{"compound": "Zr-doped SnO₂ (P42/mnm, 6.25% of Sn sites substituted, 1.7×10²¹ cm⁻³)", "system": "periodic neutral impurities, r2SCAN lattice of the undoped host, spin-orbit coupling neglected", "method": "LAK on r2SCAN geometries", "remark": "not checked against measurements", "mean energy of the lowest Zr d level in the conduction band (above the valence band edge) [eV]": 4.65, "bottom of the lowest Zr d level in the conduction band (above the valence band edge) [eV]": 4.34, "top of the lowest Zr d level in the conduction band (above the valence band edge) [eV]": 4.72, "filling of the lowest Zr d level in the conduction band [%]": 0.0, "share on Zr of the lowest Zr d level in the conduction band [%]": 61}
{"compound": "SnO2 (P42/mnm) with Zr on 4.17% of the Sn sites (1.1×10²¹ cm⁻³)", "system": "periodic array of neutral dopants, at the undoped r2SCAN lattice, no spin-orbit coupling", "method": "LAK on r2SCAN geometries", "remark": "not checked against measurements", "mean energy of the lowest Zr d level in the conduction band (above the valence band edge) [eV]": 4.62, "bottom of the lowest Zr d level in the conduction band (above the valence band edge) [eV]": 4.42, "top of the lowest Zr d level in the conduction band (above the valence band edge) [eV]": 4.69, "filling of the lowest Zr d level in the conduction band [%]": 0.0, "share on Zr of the lowest Zr d level in the conduction band [%]": 56}